Calculated properties

According to r²SCAN, palladium gallium antimonide (Pd6GaSb2) in P-62m has a N(EF) of 0.17 per eV per atom.